{"compound": "hexagonal Hf4PN3", "space_group": "No. 194", "method": "r2SCAN", "ε″ (interband, 0.5 eV)": 74, "ε″ (interband, 0.75 eV)": 68, "ε″ (interband, 1 eV)": 68, "ε″ (interband, 1.25 eV)": 49, "ε″ (interband, 1.5 eV)": 38, "ε″ (interband, 2 eV)": 30}
{"compound": "rhombohedral YbU(BO3)2", "space_group": "No. 148", "method": "r²SCAN+U", "ε″ (interband, 3 eV)": 0.30, "ε″ (interband, 5 eV)": 0.52}
{"compound": "orthorhombic Ti2Ga2Al", "space_group": "No. 36", "method": "r2SCAN", "ε″ (interband, 3 eV)": 14, "ε″ (interband, 5 eV)": 15}
{"compound": "Ca8Au2Sn", "space_group": "C2/m", "method": "r2SCAN", "ε″ (interband, 3 eV)": 5.2, "ε″ (interband, 5 eV)": 3.6}